formula  symmetry  theory  volume [Å³/atom]
BaBi2O4  C2/m, No. 12  HSEsol  21.0
Mg7Au2In  P4/mmm, No. 123  r2SCAN+rVV10  20.5